the noncentrosymmetric orthorhombic Pca2₁ polymorph of Hf₀.₅Zr₀.₅O₂ ((001) film, -1% epitaxial strain, one Hf₁₆Zr₁₆O₆₄ SQS supercell) was studied in LDA (remark: not checked against measurements), where its mean static permittivity (at fixed strain) equals 22.0, its static permittivity normal to the film (at fixed strain) equals 22.6, its mean optical permittivity equals 5.33, its static permittivity along the long axis a (at fixed strain) equals 19.4, its static permittivity along b (at fixed strain) equals 23.9 and its static permittivity along the polar axis c (at fixed strain) equals 22.6. Within r²SCAN on r²SCAN+rVV10 geometries, a C atom (bonded to 3 H and Si; one of 3 alike) of intact adsorbed SiMe3(NEt2) on bare Ru(0001) (coverage 0.99 per nm²) (remark: the hole is probably overscreened in this small cell; a charge-transfer final state, so the main line may lie higher) is found to have a Bader charge of C (with the core hole, counting its charge) of -1.41 e and an adsorbate's gain of Bader electrons with the core hole (which overstates the charge transfer) of 0.57. Within transition-state theory on HSE06-D3(BJ)//r²SCAN+rVV10, the reaction O-H* + HfCpCl3 → O-Hf(C5H5)Cl2* + HCl (HfCpCl3 = trichloro(cyclopentadienyl)hafnium) on amorphous SiO₂ with 4.1 OH/nm² (lateral cell area 1.45 nm², under 10 Pa of gas) (remark: r2SCAN+rVV10 missed its lab check on sticking probabilities; a lower path may exist; one patch of a glass that a learned potential made; the slab has a lower form) is found to have a Arrhenius activation energy of the reaction from the adsorbed state (250 °C) of 0.53 eV, a log10 of the rate constant of the reaction from the adsorbed state in s⁻¹ (250 °C) of 7.5, a log10 of the reverse rate constant in s⁻¹ (250 °C) of 7.3 and a log10 of the reaction probability per collision (250 °C) of -1.3. Mg_i in CDO (SiCOH), CH3/Si = 2/3 (total cell charge 0, mean over cells of the lowest-energy site) was studied in r²SCAN+rVV10 on r²SCAN geometries (remark: not checked against measurements; the glass is a bond-switching model), where its solution energy (against bulk Mg) equals 0.85 eV and its solution energy (against a free Mg atom) equals -0.97 eV. the gas-phase dissociative ionization e⁻ + In(C5Me5) → In + C5Me5⁺ + 2 e⁻ was studied in PBE0-D3(BJ)//ωB97X-D3(BJ) (remark: not checked against measurements), where its thermochemical threshold energy at 0 K equals 9.45 eV. Within r²SCAN ΔSCF on r²SCAN+rVV10 geometries, a C atom (bonded to 3 H and C; one of 2 alike) of intact adsorbed SiMe3(NEt2) on adsorbate-free Mo(110) (adsorbed at a surface density of 0.89 × 10¹⁴ per cm²) (remark: not checked against measurements) is found to have an initial-state part of the C 1s shift (relative to C bonded to 3 H and C in gaseous SiMe3(NEt2), after adding the adsorbate-free surface's work function) of 1.78 eV. Within r²SCAN+rVV10, one Y atom on free-standing monolayer 1T-HfSe2 with one Se vacancy in the upper face (at the transition state for passing through) is found to have a height above the sheet's mid-plane of -0.36 Å, a Bader charge of Y of 1.66 e, a shortest Y-Se distance of 2.65 Å, a shortest Y-Hf distance of 3.04 Å and a deformation energy of the sheet of 4.59 eV. The Ga_Si–Sn_Si complex in diamond cubic Si (charge 0, spin 1/2, about C3v symmetry, nucleus: Si with 3 Si at 2.34 to 2.35 Å and 1 Sn at 2.53 Å, 2.53 Å from the atom with the most spin, mean of 3 alike) was studied in PBEsol on HSE06 geometries (remark: probably depends on the cell's size; the isotropic part lacks core polarization), where its isotropic ²⁹Si hyperfine coupling a equals 0.06 MHz and its axial ²⁹Si hyperfine coupling b (A∥ = a + 2b) equals -2.79 MHz. the surface reaction SiI₂N(CH₃)₂_ads → N(CH₃)₂_ads + SiI₂_ads on TaSi₂(101̄2), Si termination was studied in harmonic transition-state theory on RPBE//rev-vdW-DF2, where its log10 of the forward rate constant in s⁻¹ (200 °C) equals 6.4, its log10 of the forward rate constant in s⁻¹ (300 °C) equals 7.6, its log10 of the forward rate constant in s⁻¹ (400 °C) equals 8.4 and its log10 of the backward rate constant in s⁻¹ (300 °C, per site at unit coverages) equals 7.9. P on Si's site next to a vacancy of N in β-Si3N4 (space group P63/m) (charge -1, spin 1/2, on the N site with 3 Si at a mean 1.74 Å, about C1 symmetry, nucleus: Si with 3 N at 1.80 to 1.81 Å, 2.69 Å from the atom with the most spin) was studied in PBEsol on HSE06 geometries (remark: this charge is never the stable one; the isotropic part lacks core polarization), where its isotropic ²⁹Si hyperfine coupling a equals -405 MHz and its axial ²⁹Si hyperfine coupling b (A∥ = a + 2b) equals -18.4 MHz. gaseous SnH2Et2⁺ (doublet, cation of: diethyldihydridotin) was studied in ωB97X-D3(BJ), where its zero-point energy equals 3.866 eV. The step edge parallel to [011] between (100) terraces of cubic TiN (space group Fm3̄m, No. 225) ((9 1̄ 1) vicinal, 13.4 Å terraces, step height 1 layer, no reconstruction, 2nd-lowest-energy edge termination (PBEsol, midpoint μ), min. CN = 3 at Ti, N deficit 0.5 atoms/period vs bulk + terraces, mean of N sites with CN = 5 (r_cut = 2.53 Å)) was studied in PBEsol, where its outward displacement from the bulk site (normal to the vicinal surface) equals 0.05 Å and its mean change in its bond lengths from the bulk equals -0.1 %. Within HSE06-D3//r²SCAN+rVV10, Zr(NEtMe)4 adsorbed on fluorinated monoclinic ZrO2(-111), with 18.0 F per nm² (0.75 intact molecules per nm²) (remark: not checked against measurements; the surface is metastable, as it has a lower form; a bond of the surface opens) is found to have an adsorption energy (negative if bound) of -2.36 eV. Within HSE06, the Ge_Ga–V_Ga complex in hexagonal GaN (charge 0, spin 1, about C1 symmetry, nucleus: Ga with 4 N at 1.92 to 1.97 Å, 4.76 Å from the atom with the most spin) is found to have a quadrupole coupling eQVzz/h of ⁶⁹Ga of -13.3 MHz, a field-gradient asymmetry η of 0.48, a net spin on the atom (in its Voronoi cell) of -0.005 electrons, a net s spin on the atom (in its PAW sphere) of -0.006 electrons, a net p spin on the atom (in its PAW sphere) of -0.011 electrons and a net d spin on the atom (in its PAW sphere) of 0.009 electrons. A Ga atom (bonded to 4 O; to 5 O without the defect; 2.88 Å from the defect) at interstitial H (charge +1; as a hydroxyl; nearest metals Zn at 2.5 Å, Zn at 2.5 Å, In at 2.8 Å, In at 2.8 Å and Ga at 2.9 Å) in InGaZnO₄ (amorphous, low density, 5.24 g/cm³) was studied in r²SCAN (remark: not checked against measurements; a learned potential made the glass; includes a lasting rearrangement of the glass; without the cell's charged background, about 0.2 eV higher per unit of positive charge; with the core hole its sign may differ), where its initial-state Ga 1s binding-energy shift (relative to its element's mean in the defect-free film) equals 0.47 eV and its initial-state Ga 1s binding-energy shift (relative to the same atom without the defect) equals 0.01 eV. Within rev-vdW-DF2 on r²SCAN+rVV10 geometries, Mo/1H-MoS₂ free-standing monolayer with one S2 double vacancy, both S atoms of a column removed (one Mo atom) (remark: the same calculation in r2SCAN+rVV10 missed its lab check) is found to have a binding energy (at its deepest site, against the free atom, positive if bound) of 4.19 eV, an energy relative to the free atom (at the transition state for passing through) of -1.72 eV, an energy relative to an adatom on the pristine sheet (at its deepest site) of -2.48 eV and an energy relative to an adatom on the pristine sheet (at the transition state for passing through) of -0.01 eV. Within scalar-relativistic r²SCAN, an isolated pair of neutral Ca and Br atoms (lowest electronic state found, classical scattering by the repulsive part of the potential, Ca striking Br at rest, by laboratory energy) (remark: not checked against measurements) is found to have a nuclear stopping cross section (at 150 eV) of 282 eV Å², a nuclear stopping cross section (at 450 eV) of 492 eV Å², a nuclear stopping cross section (at 1502 eV) of 791 eV Å² and a nuclear stopping cross section (at 4505 eV) of 1160 eV Å². the reaction 2 Ru(dmbd)(CO)3(g) + 3 SiH4(g) → Ru2Si3(s) + 6 C2H2(g) + 6 CO(g) + 10 H2(g) (dmbd: 2,3-dimethylbutadiene) was studied in RPBE//rev-vdW-DF2 (remark: this method missed its lab check, putting depositions too far uphill), where its electronic reaction energy equals 16.16 eV, its reaction free energy with each gas at 1 bar (200 °C) equals 3.15 eV, its reaction free energy with each gas at 1 bar (300 °C) equals 0.83 eV and its reaction free energy with each gas at 1 bar (400 °C) equals -1.51 eV. Within ωB97M-V/SMD//B3LYP-D4, aq. Br₂ oxidation of GaCl₂(H₂O)-AsH₂ (Ga-As bond, GaAs cluster model) (1 M etchant, +3 explicit H2O, multi-step oxidation) (remark: this method missed its lab check; no saddle was found, so a constrained structure stands in for it; includes the metal's uptake of water; the metal may hold too few waters) is found to have an electronic energy of the third transition state relative to the separated reactants (As-Br forms and H transfer) of -157.9 kJ/mol. the gas-phase dissociative electron attachment e⁻ + Hf(NEtMe)3 → Hf(NEtMe)2⁻ + NEtMe was studied in ωB97M-V//ωB97X-D3(BJ) (remark: not checked against measurements), where its thermochemical threshold energy at 0 K equals 3.76 eV. gaseous PtCl2(CO)2 (name: dicarbonyldichloroplatinum) was studied in B2GP-PLYP-D3(BJ)//ωB97X-D3(BJ) (remark: not checked against measurements), where its vertical ionization energy equals 10.15 eV, its adiabatic ionization energy equals 9.71 eV, its vertical electron affinity equals 1.01 eV, its adiabatic electron affinity equals 1.81 eV and its anion vertical detachment energy equals 2.88 eV. the tetragonal (P42/nmc) phase of HfO₂ doped with La on 12.5% of cation sites, with 3.12% of the O sites vacant for charge compensation (zero stress, one Hf₂₈La₄O₆₂ special quasirandom structure (SQS)) was studied in HSE06 (remark: the same calculation in r2SCAN+rVV10 missed its lab check; the tetragonal cell is distorted, and is tetragonal only on average; linear only in small fields; nearer to cubic than to tetragonal), where its mean static permittivity (at fixed strain) equals 30.9, its lowest principal static permittivity (at fixed strain) equals 27.0, its middle principal static permittivity (at fixed strain) equals 27.5 and its highest principal static permittivity (at fixed strain) equals 38.2. Within rev-vdW-DF2, SiHBr₂ on Si-terminated TiSi(210) (b < c < a setting) (remark: this method missed its lab check) is found to have a formation energy (against HBr(g), SiH4(g) and H2(g)) of -3.22 eV. Within DD-RSH-CAM, the Nᵢ defect in monoclinic As₂Se₃ (space group P2₁/c, No. 14) is found to have a distance from the N atom to its nearest neighbour, Se (charge -1) of 1.84 Å. Within a collision-limit estimate on PBE0-D3(BJ), the gas-phase reaction PMe2(OSiMe3) → PMe2 + OSiMe3 (remark: not checked against measurements) is found to have a log10 of an upper bound on the high-pressure rate constant in s⁻¹ (200 °C) of -24.3, a log10 of an upper bound on the high-pressure rate constant in s⁻¹ (300 °C) of -16.6 and a log10 of an upper bound on the high-pressure rate constant in s⁻¹ (400 °C) of -11.2. An O atom (neighbours Ga at 1.90 Å (which has 3 O), In at 2.14 Å (5 O), In at 2.23 Å (6 O), In at 2.49 Å (6 O); 2.81 Å from the defect) at an O vacancy (charge +1; the missing O was bonded to 2 In and 1 Ga; nearest metals Ga at 2.0 Å, In at 2.3 Å, In at 2.4 Å, Ga at 2.9 Å and In at 3.5 Å) in amorphous InGaO_x (In/Ga = 3/1) was studied in r²SCAN (remark: a learned potential made the glass; it may ionize in a larger cell; this form is never the stable one in HSE06), where its net s spin on the atom (in its PAW sphere) equals 0.007 electrons and its net p spin on the atom (in its PAW sphere) equals 0.028 electrons. an orthorhombic HfSi(110) slab (space group Pnma, No. 62) (outer planes as cut: Hf/Hf/Si/Si at depths of 0.0/0.5/0.9/1.2 Å, axes: 6.9 × 3.8 × 5.2 Å) was studied in r²SCAN+rVV10//rev-vdW-DF2 (remark: not checked against measurements), where its surface energy (at mid-range chemical potentials) equals 2.7 J/m2. A Ga atom (bonded to 4 O at 1.79 to 1.87 Å) in amorphous InGaZnO_x (In/Ga/Zn molar ratio 1/1/4) (defect-free quenched configuration #1) was studied in r²SCAN (remark: such values missed their lab check; a learned potential made the glass), where its quadrupole coupling C_Q of ⁷¹Ga equals -13.5 MHz and its field-gradient asymmetry η equals 0.62. A Zn atom (bonded to 4 O; 3.86 Å from the defect) at an O vacancy holding two H (charge +2; as one H on metal and a hydroxyl; the missing O was bonded to 2 In and 2 Zn; nearest metals Zn at 1.9 Å, In at 2.0 Å, In at 2.3 Å, Zn at 3.0 Å and Zn at 3.5 Å) in amorphous InZnO_x (In/Zn = 1/2) was studied in r²SCAN (remark: not checked against measurements; a learned potential made the glass; without the cell's charged background, about 0.2 eV higher per unit of positive charge; with the core hole its sign may differ), where its initial-state Zn 1s binding-energy shift (relative to its element's mean in the defect-free film) equals 0.06 eV and its initial-state Zn 1s binding-energy shift (relative to the same atom without the defect) equals 0.02 eV. Within harmonic transition-state theory on RPBE//rev-vdW-DF2, the reaction Ti(CH3CH(CH3)O)4* + H* → Ti(CH3CH(CH3)O)3* + CH3CH(CH3)OH* on Si-terminated C49-TiSi2(021) (axes a < c < b) (remark: the saddle is only one stage's, and another may be higher; a lower path, on which other bonds change too, may exist; DFT didn't follow the whole path) is found to have a log10 of the forward rate constant in s⁻¹ (200 °C, per site at unit coverages) of -7.4, a log10 of the forward rate constant in s⁻¹ (300 °C, per site at unit coverages) of -3.7, a log10 of the forward rate constant in s⁻¹ (400 °C, per site at unit coverages) of -1.1 and a log10 of the backward rate constant in s⁻¹ (300 °C, per site at unit coverages) of -1.6. a vacancy on an O site in a stack of amorphous HfO₂ with TaN(001) electrodes on both sides (N = 8.0×10¹³ cm⁻², a-HfO₂ site coordinated to 4 Hf, 5.7 Å from the electrode's outermost plane at interface 1) was studied in r²SCAN (remark: one site in one model; not checked against measurements), where its formation energy at the electrode's Fermi level (against O2 molecules) equals 6.21 eV, its scavenging energy to move this site's O into the electrode (negative if favourable) (between the electrode's inner atoms) equals 5.18 eV, its scavenging energy to move this site's O into the electrode (negative if favourable) (in a vacancy of N that the electrode already has) equals 4.29 eV and its energy to move this site's O to the nearer interface (negative if favourable) equals 0.91 eV. the reaction SiClCH2CHCH2* → CH2CHCH2* + SiCl* on Ni/Si-terminated NiSi(111) was studied in harmonic transition-state theory on r²SCAN+rVV10//rev-vdW-DF2 (remark: the same calculation in rev-vdW-DF2 missed its lab check on barriers; the surface itself rearranges), where its log10 of the forward rate constant in s⁻¹ (200 °C) equals 2.4, its log10 of the forward rate constant in s⁻¹ (300 °C) equals 4.4 and its log10 of the forward rate constant in s⁻¹ (400 °C) equals 5.9.